Computed values

1. cubic Pd6InSn in Fm-3m, cubic: r²SCAN V/N 16.0 Å³/atom